| formula | system | functional | remark | lowest eigenvalue of the elastic dipole tensor in charge state 0 (positive for lattice expansion) [eV] | intermediate principal elastic dipole component, charge 0 (sign convention: positive = expansive) [eV] | maximum eigenvalue of the elastic dipole tensor P_ij for q = 0 (positive = expansive) [eV] |
|---|---|---|---|---|---|---|
| 4H-SiC | Al_{Si}-Fᵢ, ground-state structure at each charge state q | DFT (r2SCAN) | not checked against measurements | 11.7 | 12.3 | 30.1 |
| monoclinic HfO₂ | Sc_{Hf}-Y_{Hf}, ground-state structure at each charge state q | hybrid DFT (HSE06) | not checked against measurements | 5.2 | 9.8 | 16.0 |